According to PW6B95-D3(BJ)//ωB97X-D3(BJ) (ωB97X-V for some structures), an intermediate of the gas-phase ligand exchange Mo(N(CH3)2)4 + SiH2I2 → Mo(N(CH3)2)3I + SiH2IN(CH3)2 (singlet, with both the old and the new bonds) (remark: not checked against measurements) has a 298 K enthalpy referenced to the isolated reactants of -18.3 kJ mol⁻¹.
According to PW6B95-D3(BJ)//ωB97X-D3(BJ), the reactant complex of the gas-phase ligand exchange Sc(acac)3 + BH3 → ScH(acac)2 + BH2OC(CH3)(CHC(CH3)(O)) (singlet; acac: acetylacetonate) (remark: not checked against measurements) has a 298 K enthalpy referenced to the isolated reactants of -65.3 kJ mol⁻¹.
According to PW6B95-D3(BJ)//ωB97X-D3(BJ), an intermediate of the gas-phase ligand exchange Rh(CH2CHCH2)(CO)2 + SiCl(CH3)3 → RhCl(CO)2 + Si(CH2CHCH2)(CH3)3 (singlet, whose only reacting bonds are the old Rh-C and the new Rh-Cl) (remark: not checked against measurements) has a 298 K enthalpy referenced to the isolated reactants of 54.6 kJ mol⁻¹.
At the r2SCAN-D4//ωB97X-D3(BJ) level, an intermediate complex in the ligand exchange Ti(CH3)Cl3 + Al(C2H5)3 → Ti(C2H5)(CH3)Cl2 + Al(C2H5)2Cl in the gas phase (total spin 0, having both the existing and the new bonds) (remark: not checked against measurements) shows a 298 K enthalpy referenced to the isolated reactants of -41.4 kJ mol⁻¹.
According to PBE0-D3(BJ)//ωB97X-D3(BJ), the product complex of the gas-phase protolysis Ru(CH3)Cp(CO)2 + CH3OH → Ru(CH3O)(CH3)(CO)2 + CpH (spin multiplicity 1) (remark: not checked against measurements) has a 298 K enthalpy referenced to the isolated reactants of 101.4 kJ mol⁻¹.
At the ωB97M-V//ωB97X-D3(BJ) level, the product complex of the gas-phase abstraction Rh(EtCp)(CO)2 + O → Rh(cyclo[C(CH2CH2)CHCHCHCH])(CO)2 + OH (triplet) (remark: not checked against measurements) shows a 298 K enthalpy referenced to the isolated reactants of -80.0 kJ mol⁻¹.
According to PW6B95-D3(BJ)//ωB97X-D3(BJ), the reactant adduct of the vapor-phase abstraction step TiBr4 + GeH3 → TiBr3 + GeH3Br (S = 1/2) (remark: not checked against measurements) has a 298 K enthalpy referenced to the isolated reactants of -8.6 kJ mol⁻¹.
According to r2SCAN-D4//ωB97X-D3(BJ), the reactant complex of the gas-phase ligand exchange MoHCp(CO)3 + AlCl3 → MoHCl(CO)3 + AlCpCl2 (singlet) (remark: not checked against measurements) has a 298 K enthalpy referenced to the isolated reactants of -62.2 kJ mol⁻¹.
According to r2SCAN-D4//ωB97X-D3(BJ), an intermediate of the gas-phase ligand exchange MnCp2 + AlCl3 → MnCpCl + AlCpCl2 (sextet, with both the old and the new bonds) (remark: not checked against measurements; a ground state's spin is unsure) has a 298 K enthalpy referenced to the isolated reactants of -124.3 kJ mol⁻¹.
At the r2SCAN-D4//ωB97X-D3(BJ) level, the reactant complex of the gas-phase protolysis ZnCl2 + (CH3)2NNH2 → Zn(CH3N(CH3)NH)Cl + HCl (spin multiplicity 1) (remark: not checked against measurements) shows a 298 K enthalpy referenced to the isolated reactants of -112.4 kJ mol⁻¹.
According to ωB97M-V//ωB97X-D3(BJ), the pre-reaction complex of the gas-phase protolysis Ti(CH3)Cl3 + CH3CH(CH3)OH → Ti(CH3CH(CH3)O)Cl3 + CH4 (spin multiplicity 1) (remark: not checked against measurements) has a 298 K enthalpy referenced to the isolated reactants of -52.3 kJ mol⁻¹.
According to r2SCAN-D4//ωB97X-D3(BJ), an intermediate local minimum on the gas-phase silylation path from PtCl2(CO)2 + SiHCl3 to Pt(SiCl3)Cl(CO)2 + HCl (S = 0, has the new Pt–Si bond and the Pt–Cl bond to be cleaved, lacks the other reacting bonds) (remark: not checked against measurements) has a 298 K enthalpy referenced to the isolated reactants of 35.7 kJ mol⁻¹.
At the ωB97M-V//ωB97X-D3(BJ) level, the reactant complex of the gas-phase abstraction Ru(cod)(CO)3 + Cl → Ru(cyclo[CH2CH2CHCHCH2CHCHCH])(CO)3 + HCl (doublet; cod: 1,5-cyclooctadiene) (remark: not checked against measurements) shows a 298 K enthalpy referenced to the isolated reactants of -169.4 kJ mol⁻¹.
At the ωB97M-V//ωB97X-D3(BJ) level, the pre-reactive complex for gas-phase ligand exchange between Sn(C2H5)Cl3 and Zn(C2H5)2 to form Sn(C2H5)2Cl2 and Zn(C2H5)Cl (spin multiplicity 1) (remark: not checked against measurements) shows a 298 K enthalpy referenced to the isolated reactants of -26.5 kJ mol⁻¹.
According to PW6B95-D3(BJ)//ωB97X-D3(BJ), the reactant complex of the gas-phase abstraction Ir(Me-amd)(CO)2 + H → Ir(CH3NC(CH2)NCH3)(CO)2 + H2 (doublet; Me-amd: N,N'-dimethylacetamidinate) (remark: not checked against measurements) has a 298 K enthalpy referenced to the isolated reactants of -132.2 kJ mol⁻¹.
At the ωB97M-V//ωB97X-D3(BJ) level, the pre-reaction complex of the gas-phase protolysis Al(CH3)3 + CH3C(O)OH → Al(CH3C(O)O)(CH3)2 + CH4 (spin multiplicity 1) (remark: not checked against measurements) shows a 298 K enthalpy referenced to the isolated reactants of -90.0 kJ mol⁻¹.